silanol-terminated alpha-cristobalite SiO2 (101) surface, 4.9 OH nm⁻², all single silanols, etch step (*O)2(*S)SiF + HF(g) → (*O)(*S)SiF2 + *OH (HF breaking the Si-O back bond; S in place of one of the site's O neighbours), 1.63 nm² cell by r²SCAN+rVV10 => ZPE(TS) − ZPE(adsorbed state) -0.08 eV, ZPVE correction to the saddle-point energy relative to isolated reactants 0.00 eV, ZPE contribution to the adsorption energy of the unreacted adsorbed state 0.08 eV, ΔE_ZPE for the reaction, from isolated reactants to product 0.09 eV